First-principles data

Formula  Symmetry  Functional  Calculated E$_{g}$ [eV]
MnRh$_{5}$Ir$_{2}$  #139  HSE06  0.0